inward F transport at the CsCl-type RuSi(110) surface terminated by both Ru and Si, 1.4 F nm⁻², initial state: lowest-energy site ≤ 2.15 Å deep, final state: lowest-energy site 2.15–4.3 Å deep; rev-vdW-DF2 (remark: not checked against measurements; the shallow and deep sites lie at nearly one depth; a host atom moved far off its site; metastable, as a structure with a displaced host atom lies lower; rough, as the saddle is mainly a motion of other atoms); ZPE-corrected barrier minus uncorrected barrier -0.01 eV; pre-exponential factor at 300 °C 5.3e+12 s⁻¹